Q: What does transition-state theory on rev-vdW-DF2//r2SCAN+rVV10 give for the reaction Al-O-H* + SiCl4 → Al-O-SiCl3* + HCl (next cycle's ligand exchange; following O-H* + AlMe3 → O-AlMe2* + CH4 and then O-AlMe2* + H2O → O-AlMe(OH)* + CH4 and then O-AlMe(OH)* + H2O → O-Al(OH)2* + CH4; the grafted Al is bonded to one O and one OH of the surface) on (101) face of α-cristobalite (SiO2) bearing 4.9 single silanols (≡Si–OH) per square nanometre (slab area 1.63 nm² per cell) (remark: r2SCAN+rVV10 missed its lab check on barriers; a barrierless path may exist; the starting surface has a lower form)?
A: The log10 of the rate of crossing the barrier in s⁻¹ (from the gas at 1 Torr, per free site, 100 °C) is 2.2, the log10 of the rate of crossing the barrier in s⁻¹ (from the gas at 1 Torr, per free site, 200 °C) is 1.9, the log10 of the rate of crossing the barrier in s⁻¹ (from the gas at 1 Torr, per free site, 300 °C) is 1.8, the log10 of the rate of crossing the barrier in s⁻¹ (from the gas at 1 Torr, per free site, 400 °C) is 1.7, the log10 of the rate constant of crossing the barrier in s⁻¹ (from the adsorbed state, 100 °C) is 7.6 and the log10 of the rate constant of crossing the barrier in s⁻¹ (from the adsorbed state, 200 °C) is 8.4.

Task: estimate the transition-state theory on HSE06-D3(BJ)//r2SCAN+rVV10 with a ωB97M-V cluster correction result for the etch step (*Ge)GeF3 + H2O(g) → *GeH + GeF3(OH)(g) (H2O breaking the last Ge-Ge back bond) on (111)-oriented germanium in which every top surface atom carries one H atom (supercell cross-section 1.25 nm²) (remark: r2SCAN+rVV10 missed its lab check on barriers).
Answer: log10 of the rate of crossing the barrier in s⁻¹ (from the gas at 1 Torr, per free site, 25 °C) -32.9, log10 of the rate of crossing the barrier in s⁻¹ (from the gas at 1 Torr, per free site, 250 °C) -17.8, log10 of the rate of crossing the barrier in s⁻¹ (from the gas at 1 Torr, per free site, 600 °C) -9.6, log10 of the rate constant of crossing the barrier in s⁻¹ (from the adsorbed state, 25 °C) -27.5, log10 of the rate constant of crossing the barrier in s⁻¹ (from the adsorbed state, 250 °C) -10.5 and log10 of the rate constant of crossing the barrier in s⁻¹ (from the adsorbed state, 600 °C) -1.5